Simulation summary

When AuAgRb2Br6 (I4/mmm, no. 139) is calculated with r²SCAN+rVV10, the field gradient Vzz (Au) is -2.80 ×10²¹ V/m², the field gradient's asymmetry (Au) is 0.00, the quadrupole coupling size (Au) is 37.0 MHz and the highest NQR line (Au) is 18.5 MHz.